| compound | system | theory | remark | E_seg (atomic layer 9 → 3, negative = favorable) [eV] | E_seg (atomic layer 9 → 5, negative = favorable) [eV] | segregation energy from the ninth to the seventh atomic layer (negative if favourable) [eV] |
|---|---|---|---|---|---|---|
| InP(001)-(2×2), H-covered | neutral O atom on P's site, every dimer bearing a single H, lateral cell area of 1.39 nm² | HSE06-D3(BJ)//r2SCAN+rVV10 | r2SCAN+rVV10 missed its lab check | -0.63 | -0.07 | -0.12 |